Boltzmann equation in r2SCAN+rVV10, with Se's mass set to 32.1 predicts that ZrSeS2 (Pm) (temperature: 300, mass of: Se, mass: 32.1) has a relative coherence contribution to the lattice thermal conductivity at room temperature (BTE, r2SCAN, one element's mass changed) of 4 %, a 4-phonon to total scattering rate ratio τ_4ph⁻¹/τ_tot⁻¹ for heat-carrying modes with one element's mass rescaled (phonon BTE, r2SCAN, 300 K) of 15 % and a mean free path above which phonons carry half of the heat at room temperature (Boltzmann transport equation, r²SCAN, altered mass for one element) of 13.7 nm.

When BeTe (F-43m) is measured, the smallest direct gap is 4.1 eV (298 K) and the band gap is 2.8 eV. HSE06 predicts that B3 beryllium telluride has a calculated direct band gap of 4.47 eV and a calculated E_g (with SOC) of 2.35 eV.

r2SCAN predicts that Mo2OsB2 (#58) has a ρ of 12.09 g cm⁻³, an energy above the lowest-energy combination of other phases of 50 meV per atom, a cohesive energy of 6.72 eV atom⁻¹ and a total DOS at the Fermi energy of 0.56 per eV per atom.

r2SCAN gives NaScO2 (#141) a ρ of 3.68 g cm⁻³, an energy above the lowest-energy combination of other phases of 78 meV per atom and a cohesive energy of 5.73 eV atom⁻¹.